formula & symmetry & system & method & result \\
\hline
LiIrGa2 & Fm-3m & (110) surface, 4.3 Å film & DFT (PBEsol) & surface energy 1.14 J/m² \\
MnFe6Co & P4/mmm & substitutional Cu on the Co site, sublattice concentration 1/4 & PET-OMat-S (machine-learned potential) & substitution energy 0.72 eV \\